DFT results

1. ordered In0.5Al0.5P0.5As0.5 in Pmm2, +0.75% biaxial strain in the (001) plane: GGA-PBEsol volume 24 Å³ per atom